Calculated properties

We ran r2SCAN-D4//ωB97X-D3(BJ) on the Cl⁻ + Mo(O)H⁺ ion-pair channel of gas-phase Mo(O)HCl under electron impact (remark: not checked against measurements) and found that its 0 K thermochemical limit for the reaction is 9.16 eV.
When HfO2 with the antipolar Pbca structure (lattice-matched to the polar phase's (011) plane under 0% biaxial strain, in its own preferred orientation by energy) is calculated with HSE06 on r2SCAN+rVV10 geometries (remark: not checked against measurements), the calculated band-gap energy is 6.1 eV.
We ran HISS on V_As in gallium monoarsenide (spin-polarized, total moment 0 μB at charge state +3 and 1 μB at charge state +2) (remark: one charge is never the lowest (negative U); other motions may carry the capture; such barriers missed their lab check, and real ones can be far lower) and found that its Marcus barrier for conduction-band electron capture by the +3 charge state is 0.57 eV.
We ran PBE0-D3(BJ)//ωB97X-D3(BJ) on the gas-phase dissociative electron attachment e⁻ + RuCp(dmpd) → Ru(dmpd) + Cp⁻ (dmpd: 2,4-dimethylpentadienyl) (remark: not checked against measurements) and found that its 0 K thermochemical limit for the reaction is 3.52 eV.
We ran r2SCAN on a lattice Si atom given an initial recoil energy in carborundum (P6_3mc, #186) (one simulation of a 67.5 eV primary knock-on atom with 4 bonds to C on one of the crystallographically distinct 4H sites, supercell of 192 atoms at 0 K, launched in the [0.71 0.07 -0.78 1] direction, 22° from head-on to a bonded atom, along a line missing the carbon atom 1.8 Å ahead by 0.7 Å) (remark: not checked against measurements) and found that its trajectory's peak potential energy above that of the defect-free crystal is 51.54 eV.
When a surface O atom (bonded to 3 Ir, and to Zr of the adsorbate; 0.1 Å above the adsorbate-free surface's top heavy atom) beside intact adsorbed Zr(NMe2)4 on Ir(111) surface with a 1/4 ML (2×2) oxygen overlayer in fcc hollow sites (adsorption density 0.98 nm⁻²) is calculated with RPBE ΔSCF on r2SCAN+rVV10 geometries (remark: its lab check passed, but had no case like this), the binding energy Eb of the oxygen 1s level with respect to the Fermi energy after calibration to one experimental line is 530.44 eV.
When interstitial Ni diffusion in tantalum disilicide (P6_222, #180) is calculated with r2SCAN (remark: not checked against measurements), the migration energy along [100] is 2.40 eV, the migration energy for three-dimensional diffusion is 2.61 eV and the dissolution energy of Ni at the rate-limiting saddle point (reference: bulk nickel) is 3.48 eV.
When the isolated neutral O–Ni diatomic system (classical trajectories on the repulsive branch of the lowest potential curve found, at the stated c.m. energy) is calculated with scalar-relativistic CCSD(T) (remark: not checked against measurements), the cross section for momentum transfer at an energy of 100 eV is 2.05 Å², the cross section for momentum transfer at an energy of 300 eV is 1.18 Å², the cross section for momentum transfer at an energy of 1000 eV is 0.594 Å² and the cross section for momentum transfer at an energy of 3000 eV is 0.264 Å².
When gaseous MoCp2Me⁻ (singlet, anion of: bis(cyclopentadienyl)(methyl)molybdenum) is calculated with ωB97X-D3(BJ), the minimum center–ligand bond length r(Mo–C) is 2.213 Å, the longest Mo–C distance from the central atom to a ligand is 2.317 Å, the C–Mo–Cg angle (Cg = Cp ring centroid) is 106 degrees and the angle subtended at Mo by the centres of the cyclopentadienyl rings is 148 degrees.
We ran LDA on wurtzite Al0.75Sc0.25N with B on 8.33% of the cation sites ((0001) film at -2% biaxial strain, one quasi-random Al32Sc12B4N48 cell) (remark: the same calculation in r2SCAN+rVV10 missed its lab check) and found that its ordinary component of the high-frequency dielectric tensor, E ⊥ c is 5.30 and its electronic contribution-only relative permittivity ε∞,33, 3 ∥ c is 5.51.
When Sb in place of one Si atom 0.5 Å below the Si-terminated tetragonal MoSi2(112) surface is calculated with r2SCAN+rVV10 on rescaled rev-vdW-DF2 geometries (remark: the same calculation in rev-vdW-DF2 missed its lab check on pure metals), the substitution energy E_sub with SbH3 gas minus 3/2 H2 as the Sb reservoir and solid Si as the Si reservoir is -1.45 eV and the impurity segregation energy, E(this site) − E(same site type 4.4 Å deep) is -1.92 eV.
When cleavage of the AlBr–Cl bond in gas-phase AlClBr is calculated with B2GP-PLYP-D3(BJ)//ωB97X-D3(BJ) (remark: not checked against measurements), the D_0 is 3.01 eV.
We ran optB88-vdW//rev-vdW-DF2 on Ru(cyclo[CH2CHCHCHCHCH]) adsorbed on Ru(0001) precovered with 9.8 O per nm² (surface cell area 1.02 nm²) (remark: the same calculation in rev-vdW-DF2 missed its lab check on clean surfaces) and found that its energy of formation from Ru(s), CH4(g) and H2(g) is 6.03 eV.
When CH4 adsorbed on CoSi2(110) exposing both Co and Si atoms is calculated with rev-vdW-DF2, the ZPE change on adsorption is 0.01 eV, the net Bader charge of the adsorbate is -0.02 e, the ΔΦ (after minus before adsorption) at one adsorbate per 1.21 nm² is -0.10 eV and the top harmonic vibrational frequency of the adsorbed species is 3057 cm^-1.
We ran transition-state theory on optB88-vdW//r2SCAN+rVV10 on MoO2Cl2 adsorbed on a full inhibitor layer of butylphosphonic acid (bound by BuPO3H2 + OH* → PC4H10O3* + H2O; 5.4 per nm²), less one molecule per cell, on a-Al2O3 with an OH site density of 7.2 sites/nm² (1.11 nm² supercell) (remark: not checked against measurements; one patch of a glass that a learned potential made; the reference layer relaxed to a lower form; the slab has a lower form; with estimated vibrations) and found that its Arrhenius activation energy for molecular desorption (400 °C) is 1.13 eV, its log10(k_des/s⁻¹) for molecular desorption at 250 °C is 7.5, its log10(k_des/s⁻¹) for molecular desorption at 400 °C is 10.0 and its log10(k_des/s⁻¹) for molecular desorption at 550 °C is 11.5.
We ran r2SCAN+rVV10 on bis(ethylcyclopentadienyl)ruthenium adsorbed on a full inhibitor layer of bis(dimethylamino)dimethylsilane (bound by SiMe2(NMe2)2 + H* → SiC4H12N* + C2H7N; 2.0 per nm²) on β-Si3N4(0001) with surface group densities of 6.0 nm⁻² (OH) and 6.0 nm⁻² (NH) (1.50 nm² supercell) (remark: the slab has a lower form) and found that its shortest distance from the molecule's Ru to an inhibitor's H is 3.02 Å, its vertical distance of the precursor's Ru above the undisturbed layer's highest heavy atom is 2.8 Å and its sum of the Bader net atomic charges over the adsorbed molecule is 0.01 e.
We ran LAK on r2SCAN geometries on an O atom (bonded to 2 Ga and 1 Zn; 3.61 Å from the defect) at an O vacancy (charge +2; the missing O was bonded to 2 Ga and 1 Zn; nearest metals Ga at 2.0 Å, Zn at 2.4 Å, Ga at 2.9 Å, Ga at 3.0 Å and Ga at 3.1 Å) in non-crystalline Ga-Zn oxide of metal composition Ga:Zn = 5:1 (remark: such values missed their lab check; a learned potential made the glass; includes a lasting rearrangement of the glass) and found that its nuclear quadrupole coupling constant C_Q of ¹⁷O is 4.98 MHz.
We ran r2SCAN + a Boltzmann size-effect model on ScRuSi (Pnma, #62) (monocrystalline with (001) top facet, current flow along [010], zero surface specularity) (remark: not checked against measurements; its bulk resistivity comes from a calculation that missed its lab check) and found that its 295 K resistivity of a square nanowire, 5 nm × 5 nm cross-section is 57.9 micro-ohm cm, its 295 K resistivity of a square nanowire, 10 nm × 10 nm cross-section is 51.1 micro-ohm cm and its 295 K resistivity of a square nanowire, 20 nm × 20 nm cross-section is 47.9 micro-ohm cm.
When Zr3O (R-3c, #167) (crystal structure from r2SCAN) is calculated with PBEsol, the areal ballistic conductance for transport normal to the (0001) plane is 0.315 ×10¹⁵ S/m², the areal ballistic conductance for transport normal to the (10-10) plane is 0.184 ×10¹⁵ S/m², the areal ballistic conductance for transport normal to the (11-20) plane is 0.184 ×10¹⁵ S/m² and the areal ballistic conductance for transport normal to the (10-11) plane is 0.196 ×10¹⁵ S/m².
When diffusion of the Al self-interstitial along the coincidence interface of Al3Sc(111) with Si-terminated 3C-SiC(111) (domain-matched at 4:13 surface unit cells, 13.9° twist, SiC carrying strains of 4.1% and 4.1%) is calculated with r2SCAN (remark: this method missed its lab check; an idealized interface; metastable, as the host can rebuild around the defect), the migration barrier along [10-1] is 0.38 eV, the migration barrier along [-12-1] is 0.38 eV, the lowest activation energy for migration along the boundary minus that in the bulk is 0.31 eV and the migration barrier in the easiest direction minus the bulk's, plus the segregation energy is -0.80 eV.
We ran r2SCAN on an In atom (bonded to 5 O; 3.09 Å from the defect) at interstitial H (charge -1; as a hydroxyl; nearest metals In at 2.5 Å, In at 2.7 Å, Zn at 2.8 Å, In at 2.8 Å and In at 3.1 Å) in amorphous InGaZnO4 of low density (5.24 g/cm³) (remark: such values missed their lab check, which had only other elements; a learned potential made the glass; metals trap two of the electrons, and in HSE06 such forms are almost never as stable as charge +1; includes a lasting rearrangement of the glass) and found that its ¹¹⁵In nuclear quadrupole coupling constant (C_Q) is 213 MHz and its quadrupole asymmetry parameter η is 0.35.
We ran HSE06+D3(BJ)//r2SCAN+rVV10 on a single Sb adatom on α-cristobalite SiO2(101) with 4.9 F per nm² (unreacted with the surface) (remark: the same calculation in r2SCAN+rVV10 missed its lab check) and found that its adsorption energy relative to the isolated gas-phase atom (positive = exothermic) is 0.25 eV.
We ran ωB97M-V//ωB97X-D3(BJ) on dissociative ionization of gaseous IrO2I2 into IrOI2 + O⁺ + 2 e⁻ by electron impact (remark: not checked against measurements) and found that its 0 K thermochemical limit for the reaction is 17.02 eV.
When P_As in cubic boron monoarsenide (neutral charge state) is calculated with PBEsol (partly with r2SCAN force constants) + T-matrix and Boltzmann transport (remark: the same calculation in r2SCAN missed its lab check), the concentration of defects at which the phonon thermal conductivity at room temperature falls by 10% is 1.2e+18 per cm³ and the concentration of defects at which the phonon thermal conductivity at room temperature falls by 50% is 1.4e+19 per cm³.
We ran transition-state theory on r2SCAN+rVV10 (no better than guessing on published processes) on the initial uptake of Mo(C6H6)2 after the inhibitor acetylacetone (enol) (100 Pa; a full layer wherever it stays) on W(110) (bare) against a-Si3N4 terminated by NH2 at 4.3 per nm² and NH at 4.3 per nm² (10 Pa precursor partial pressure) (remark: this method missed its lab check on sticking probabilities; first steps on ideal surfaces, not a film's selectivity; one patch of a glass that a learned potential made; the limits are for a further step that takes 1 s or no time; the slab has a lower form; this approach missed its lab check on selectivity; uptake on Si3N4 may be too low; uptake on W(110) is rough) and found that its log10 uptake-rate ratio, W(110) over Si3N4, at 150 °C (lower bound) is -5.8, its log10 uptake-rate ratio, W(110) over Si3N4, at 250 °C (lower bound) is -4.8, its log10 uptake-rate ratio, W(110) over Si3N4, at 350 °C (lower bound) is -4.1, its upper estimate of log10 of the uptake rate on W(110) relative to Si3N4 at 150 °C is -2.1, its upper estimate of log10 of the uptake rate on W(110) relative to Si3N4 at 250 °C is -1.9 and its upper estimate of log10 of the uptake rate on W(110) relative to Si3N4 at 350 °C is -1.8.
When gaseous As(CF3)2 (name: bis(trifluoromethyl)arsenic) is calculated with binary-encounter-Bethe (BEB) theory on Hartree-Fock orbitals with an ωB97M-V threshold (remark: not checked against measurements), the total EI cross section (100 eV) is 11.0 Å², the total EI cross section (200 eV) is 10.0 Å², the total EI cross section (500 eV) is 6.63 Å² and the total EI cross section (1000 eV) is 4.22 Å².
When a surface F atom (bonded to Al; level with the surface's top heavy atom; one of 3 alike) of F-covered AlN(0001) (3 F per 4 topmost Al) is calculated with HSE06 ΔSCF on r2SCAN+rVV10 geometries (remark: its lab check passed, but had no case like this; the slab has an unscreened polarization field), the fluorine 1s ionisation energy referred to the vacuum level and calibrated against one measured line is 690.74 eV.
When indium-doped Al0.67Sc0.33N, hexagonal BN-like polymorph with planarity enforced, 4.17% cation-site doping (zero pressure, one Al30Sc16In2N48 SQS) is calculated with HSE06 on r2SCAN+rVV10 geometries (remark: not checked against measurements), the valence band offset relative to the wurtzite phase (anion-aligned) is 1.23 eV and the ΔEc relative to wurtzite (anion-aligned) is -0.50 eV.
When the gas-phase reaction Al(OH) → Al + OH is calculated with a collision-limit estimate on ωB97M-V//PBE0-D3(BJ) (remark: not checked against measurements), the upper-limit estimate of log10(k∞ / s⁻¹) at T = 200 °C is -45.0, the upper-limit estimate of log10(k∞ / s⁻¹) at T = 300 °C is -34.4 and the upper-limit estimate of log10(k∞ / s⁻¹) at T = 400 °C is -26.9.
When the (012) facet of dinickel silicide (Pnma, #62) (outer planes as cut: Si/Si/Ni/Ni at depths of 0.0/0.1/0.4/0.5 Å, axes: 5.0 × 3.7 × 7.0 Å) is calculated with r2SCAN+rVV10//rev-vdW-DF2 (remark: not checked against measurements), the surface energy per unit area (at mid-range chemical potentials) is 2.5 J m⁻².
We ran r2SCAN-D4//PBE0-D3(BJ) on the gas-phase reaction SiMe3(CH2tBu) → SiMe3 + CH2tBu and found that its BDE at 298 K is 333.8 kJ mol⁻¹.
We ran RPBE-D3//r2SCAN+rVV10 on SiH2 on mono-Cl-terminated Si(100)-(2×1), both dimer atoms carrying one Cl each (intact molecule, surface coverage 0.85 nm^-2) (remark: not checked against measurements; at best metastable, as a reacted form is lower in r2SCAN+rVV10) and found that its energy of adsorption, negative when adsorption is favorable is -0.63 eV.